Computed values

Within HISS, C7H4Cl2O (P2_1, #4) ((001) in-plane biaxial strain of +1.5%) (remark: doubtful) is found to have an orientationally averaged effective hole mass (harmonic average) of 2.925 m_0.
Al2 La1 O6 Y1 (Imm2, #44) (pressure: 3 GPa) was studied in r2SCAN (remark: doubtful), where its orientationally averaged effective hole mass (harmonic average) equals 1.061 m_0.